We ran MACE-MPA-0 (machine-learned potential) on V5RhIn2 [P-4m2] (remark: without LO-TO splitting) and found that its highest zone-center phonon frequency is 208 cm⁻¹.

We ran CHGNet 0.3.0 (machine-learned potential) on GeSi5 [P-3m1] (-2% uniaxial strain along [0001]) (remark: without LO-TO splitting) and found that its highest zone-center phonon frequency is 405 cm⁻¹.

When Li₂UO₄ [#65] is calculated with MACE-MPA-0 (machine-learned potential) (remark: doubtful: it relaxed to a cell whose proportions differ from the given one's by over 8%; without LO-TO splitting), the highest zone-center phonon frequency is 684 cm⁻¹.

When C₂₀H₁₄N₂O₈ [#2] is calculated with rVV10 (remark: without LO-TO splitting), the highest zone-center phonon frequency is 3132 cm⁻¹.

When C2H8Cl2N4S2Zn [P-1] is calculated with MACE-MPA-0+D3(BJ) (machine-learned potential) (remark: without LO-TO splitting), the highest zone-center phonon frequency is 3539 cm⁻¹.

We ran r2SCAN on YbSe [#221] (remark: without LO-TO splitting) and found that its highest zone-center phonon frequency is 74 cm⁻¹.

We ran MACE-MPA-0 (machine-learned potential) on Ba2MnSO6 [P4/mmm] (remark: not the ground state; without LO-TO splitting) and found that its highest zone-center phonon frequency is 744 cm⁻¹.

We ran SevenNet-0 (machine-learned potential) on Fe₂Cu₃Ge [#194] (remark: without LO-TO splitting) and found that its highest zone-center phonon frequency is 416 cm⁻¹.